Computed values

Q: What does DFT (r2SCAN) give for a Ga atom (neighbours O at 1.88, 1.88, 1.96 and 2.34 Å; H at 1.55 Å; nearest metal Ga at 2.99 Å; 1.55 Å from the defect) at an O vacancy holding one H (charge 0; as H on metal; the missing O was bonded to 3 Ga; nearest metals Ga at 1.7 Å, Ga at 1.9 Å, Ga at 2.5 Å, Ga at 3.3 Å and Ga at 3.3 Å) in glassy Ga2O3 (remark: a learned potential made the glass; this form is never the stable one in HSE06)?
A: The net s spin on the atom (in its PAW sphere) is 0.017 electrons, the net p spin on the atom (in its PAW sphere) is 0.017 electrons and the net d spin on the atom (in its PAW sphere) is 0.007 electrons.

Task: estimate the ωB97M-V//ωB97X-D3(BJ) result for gas-phase OCH2CF3 elimination from HfCl3(OCH2CF3)⁻ yielding HfCl3⁻ (remark: not checked against measurements).
Answer: dissociation energy at 0 K 4.98 eV

Task: estimate the transition-state theory on r2SCAN+rVV10 result for the reaction (O)2TiCl2* + H2O → (O)2TiCl(OH)* + HCl (co-reactant's ligand exchange; following O-H* + TiCl4 → O-TiCl3* + HCl and then O-H* + O-TiCl3* → (O)2TiCl2* + HCl; the grafted Ti is bonded to two O of the surface) on hydroxylated anatase TiO2(001) with 4.7×10¹⁴ cm⁻² terminal OH groups (1.28 nm² cell) (remark: this method missed its lab check on barriers; the products lie above the transition state).
Answer: log10 of the rate constant of crossing the barrier in s⁻¹ (from the adsorbed state, 300 °C) 7.8 and log10 of the rate constant of crossing the barrier in s⁻¹ (from the adsorbed state, 400 °C) 8.5

Q: What does DFT-LDA give for Hf0.5Zr0.5O2, tetragonal, S.G. P42/nmc (clamped to the polar phase's (001) plane at +1% biaxial strain, in its own lowest orientation, one quasi-random Hf16Zr16O64 cell) (remark: not checked against measurements)?
A: The shortest edge of the pseudocubic cell is 4.988 Å, the middle edge of the pseudocubic cell is 5.047 Å and the longest edge of the pseudocubic cell is 5.250 Å.